{"formula": "In2GaAl3P6", "sg": "P3m1", "xc": "GGA-PBEsol", "lowest optical phonon at the zone centre (negative if imaginary) [cm⁻¹]": 41.09}
{"formula": "ordered Sn0.2Ge0.8", "sg": "R3m", "case": "uniaxially strained by +1.6% along [0001], zero transverse strain", "xc": "GGA-PBEsol", "lowest optical phonon at the zone centre (negative if imaginary) [cm⁻¹]": 36.94}
{"formula": "Ba2Zn3CdO6", "sg": "C2", "xc": "SevenNet-l3i5 (machine-learned potential)", "lowest optical phonon at the zone centre (negative if imaginary) [cm⁻¹]": 48.58}
{"formula": "Ga4AlPAs4", "sg": "R3m", "xc": "GFN1-xTB (tight binding)", "lowest optical phonon at the zone centre (negative if imaginary) [cm⁻¹]": 38.26}
{"formula": "AlW2Mo5", "sg": "I4/mmm", "xc": "HSE", "lowest optical phonon at the zone centre (negative if imaginary) [cm⁻¹]": 143.5}
{"formula": "L12 AuPd3", "xc": "r²SCAN", "lowest optical phonon at the zone centre (negative if imaginary) [cm⁻¹]": 121.6}
{"formula": "TaFeNiAl", "sg": "F-43m", "case": "keeping the TaFeIrAl lattice", "xc": "GGA-PBEsol", "lowest optical phonon at the zone centre (negative if imaginary) [cm⁻¹]": 157.8}
{"formula": "Mg5S2Te3", "sg": "I-4m2", "case": "+1.8% shear strain between [110] and [001]", "xc": "GGA-PBEsol", "lowest optical phonon at the zone centre (negative if imaginary) [cm⁻¹]": 39.00, "mean electronic relative permittivity": 5.261, "long-wavelength refractive index (mean over directions)": 2.294}
{"formula": "NbTi5C6", "sg": "P-3m1", "case": "-1.5% uniaxial strain along [0001]", "xc": "GFN1-xTB (tight binding)", "lowest optical phonon at the zone centre (negative if imaginary) [cm⁻¹]": 99.80}
{"formula": "rutile VO2", "sg": "P4_2/mnm", "case": "+1.5% biaxial (110) strain at constant perpendicular cell length", "xc": "SevenNet-0 (machine-learned potential)", "lowest optical phonon at the zone centre (negative if imaginary) [cm⁻¹]": -127.5}
{"formula": "Al8P4As3Sb", "sg": "P3m1", "case": "-1.5% uniaxial strain along [11-20]", "xc": "r²SCAN", "lowest optical phonon at the zone centre (negative if imaginary) [cm⁻¹]": 36.33}
{"formula": "EuIrCuZn", "sg": "R3m", "xc": "GGA-PBEsol", "lowest optical phonon at the zone centre (negative if imaginary) [cm⁻¹]": 69.39}
{"formula": "Ti3SiC", "sg": "Pm-3m", "case": "keeping the Ti3GaC lattice", "xc": "r²SCAN", "lowest optical phonon at the zone centre (negative if imaginary) [cm⁻¹]": 90.42}
{"formula": "Cu2GeSe3", "sg": "Cc", "xc": "MACE-MPA-0 (machine-learned potential)", "lowest optical phonon at the zone centre (negative if imaginary) [cm⁻¹]": 48.49}
{"formula": "Al4AsSbBi2", "sg": "P2/m", "case": "at 1 GPa", "xc": "GGA-PBEsol", "lowest optical phonon at the zone centre (negative if imaginary) [cm⁻¹]": -32.29}
{"formula": "Nb4Rh4Sn3Sb", "sg": "P-43m", "case": "+1% biaxial (111) strain at constant perpendicular cell length", "xc": "PET-OMat-S (machine-learned potential)", "lowest optical phonon at the zone centre (negative if imaginary) [cm⁻¹]": 90.88}